Compound	Case	Functional	Remark	Result
Cu–Re pair (neutral atoms, isolated)	state: lowest found, energy reference: free atoms	scalar-relativistic PBE0	not checked against measurements	pair potential V(r) at r = 0.8 Å 420.5 eV; pair potential V(r) at r = 0.9 Å 247.3 eV
Cl–Pb pair (neutral atoms, isolated)	state: lowest found, energy reference: free atoms	scalar-relativistic Hartree-Fock	not checked against measurements	pair potential V(r) at r = 0.3 Å 8146.8 eV; pair potential V(r) at r = 0.35 Å 5509.4 eV; pair potential V(r) at r = 0.4 Å 3837.0 eV; pair potential V(r) at r = 0.45 Å 2734.9 eV; pair potential V(r) at r = 0.5 Å 1999.4 eV; pair potential V(r) at r = 0.6 Å 1144.1 eV
an isolated pair of neutral B and La atoms	lowest electronic state found, relative to the separate atoms	scalar-relativistic Hartree-Fock	not checked against measurements	pair potential V(r) at r = 0.15 Å 9274.5 eV; pair potential V(r) at r = 0.2 Å 5358.8 eV; pair potential V(r) at r = 0.25 Å 3317.4 eV; pair potential V(r) at r = 0.3 Å 2185.4 eV; pair potential V(r) at r = 0.35 Å 1521.5 eV; pair potential V(r) at r = 0.4 Å 1102.4 eV
Mg–Ti pair (neutral atoms, isolated)	state: lowest found, energy reference: free atoms	scalar-relativistic ωB97M-V	not checked against measurements	pair potential V(r) at r = 0.15 Å 9354.3 eV; pair potential V(r) at r = 0.2 Å 5354.3 eV; pair potential V(r) at r = 0.25 Å 3360.8 eV; pair potential V(r) at r = 0.3 Å 2280.7 eV; pair potential V(r) at r = 0.35 Å 1626.1 eV; pair potential V(r) at r = 0.4 Å 1143.0 eV
P–Ir pair (neutral atoms, isolated)	state: lowest found, energy reference: free atoms	scalar-relativistic r²SCAN	not checked against measurements	pair potential V(r) at r = 0.6 Å 895.3 eV; pair potential V(r) at r = 0.7 Å 528.5 eV; pair potential V(r) at r = 0.8 Å 321.9 eV
an isolated pair of neutral Ca and Ni atoms	lowest electronic state found, relative to the separate atoms	scalar-relativistic r²SCAN	not checked against measurements	pair potential V(r) at r = 0.2 Å 10460.1 eV; pair potential V(r) at r = 0.25 Å 6433.1 eV; pair potential V(r) at r = 0.3 Å 4124.7 eV; pair potential V(r) at r = 0.35 Å 2771.4 eV; pair potential V(r) at r = 0.4 Å 1950.3 eV; pair potential V(r) at r = 0.45 Å 1424.0 eV
Si–Cd pair (neutral atoms, isolated)	state: lowest found, energy reference: free atoms	scalar-relativistic MP2	not checked against measurements	pair potential V(r) at r = 0.2 Å 11879.1 eV; pair potential V(r) at r = 0.25 Å 7305.0 eV; pair potential V(r) at r = 0.3 Å 4846.6 eV; pair potential V(r) at r = 0.35 Å 3376.3 eV; pair potential V(r) at r = 0.4 Å 2378.7 eV; pair potential V(r) at r = 0.45 Å 1705.0 eV
He–Al pair (neutral atoms, isolated)	state: lowest found, energy reference: free atoms	scalar-relativistic r²SCAN	not checked against measurements	pair potential V(r) at r = 0.25 Å 429.8 eV; pair potential V(r) at r = 0.3 Å 301.8 eV; pair potential V(r) at r = 0.35 Å 224.5 eV; pair potential V(r) at r = 0.4 Å 173.7 eV; pair potential V(r) at r = 0.45 Å 136.6 eV; pair potential V(r) at r = 0.5 Å 107.5 eV
an isolated pair of neutral Si and Zr atoms	lowest electronic state found, relative to the separate atoms	scalar-relativistic MP2	not checked against measurements	pair potential V(r) at r = 0.25 Å 6368.6 eV; pair potential V(r) at r = 0.3 Å 4149.0 eV; pair potential V(r) at r = 0.35 Å 2856.8 eV; pair potential V(r) at r = 0.4 Å 2058.7 eV; pair potential V(r) at r = 0.45 Å 1514.8 eV; pair potential V(r) at r = 0.5 Å 1110.2 eV
Ne–V pair (neutral atoms, isolated)	state: lowest found, energy reference: free atoms	scalar-relativistic r²SCAN	not checked against measurements; r2SCAN's free V atom has a configuration that isn't the lowest in CCSD(T)	pair potential V(r) at r = 1.3 Å 12.43 eV; pair potential V(r) at r = 1.4 Å 7.740 eV; pair potential V(r) at r = 1.5 Å 4.776 eV; pair potential V(r) at r = 1.6 Å 2.929 eV; pair potential V(r) at r = 1.8 Å 1.101 eV; pair potential V(r) at r = 2 Å 0.431 eV
Al–Sb pair (neutral atoms, isolated)	state: lowest found, energy reference: free atoms	scalar-relativistic ωB97M-V	not checked against measurements	pair potential V(r) at r = 1.2 Å 47.66 eV; pair potential V(r) at r = 1.3 Å 32.23 eV; pair potential V(r) at r = 1.4 Å 21.81 eV; pair potential V(r) at r = 1.5 Å 14.54 eV; pair potential V(r) at r = 1.6 Å 9.402 eV; pair potential V(r) at r = 1.8 Å 3.220 eV
V–Cs pair (neutral atoms, isolated)	state: lowest found, energy reference: free atoms	scalar-relativistic CCSD(T)	not checked against measurements	pair potential V(r) at r = 0.4 Å 3815.9 eV; pair potential V(r) at r = 0.45 Å 2769.4 eV; pair potential V(r) at r = 0.5 Å 2018.7 eV; pair potential V(r) at r = 0.6 Å 1102.1 eV; pair potential V(r) at r = 0.7 Å 651.5 eV; pair potential V(r) at r = 0.8 Å 412.5 eV
Cu–Ru pair (neutral atoms, isolated)	state: lowest found, energy reference: free atoms	scalar-relativistic r²SCAN	not checked against measurements	pair potential V(r) at r = 0.7 Å 567.5 eV; pair potential V(r) at r = 0.8 Å 327.4 eV; pair potential V(r) at r = 0.9 Å 197.3 eV; pair potential V(r) at r = 1 Å 121.4 eV; pair potential V(r) at r = 1.1 Å 74.95 eV; pair potential V(r) at r = 1.2 Å 46.18 eV
Zn–Mo pair (neutral atoms, isolated)	state: lowest found, energy reference: free atoms	scalar-relativistic PBE0	not checked against measurements	pair potential V(r) at r = 0.7 Å 580.1 eV; pair potential V(r) at r = 0.8 Å 339.4 eV; pair potential V(r) at r = 0.9 Å 209.1 eV; pair potential V(r) at r = 1 Å 133.2 eV; pair potential V(r) at r = 1.1 Å 86.28 eV; pair potential V(r) at r = 1.2 Å 56.43 eV
Te–Ir pair (neutral atoms, isolated)	state: lowest found, energy reference: free atoms	scalar-relativistic PBE0	not checked against measurements; lacks spin-orbit coupling, which matters here	pair potential V(r) at r = 1.2 Å 131.8 eV; pair potential V(r) at r = 1.3 Å 84.26 eV; pair potential V(r) at r = 1.4 Å 53.15 eV; pair potential V(r) at r = 1.5 Å 32.46 eV; pair potential V(r) at r = 1.6 Å 19.02 eV; pair potential V(r) at r = 1.8 Å 4.737 eV
La–Tl pair (neutral atoms, isolated)	state: lowest found, energy reference: free atoms	scalar-relativistic r²SCAN	not checked against measurements	pair potential V(r) at r = 0.4 Å 9500.5 eV; pair potential V(r) at r = 0.45 Å 6674.0 eV; pair potential V(r) at r = 0.5 Å 4842.4 eV; pair potential V(r) at r = 0.6 Å 2671.5 eV; pair potential V(r) at r = 0.7 Å 1545.6 eV; pair potential V(r) at r = 0.8 Å 941.7 eV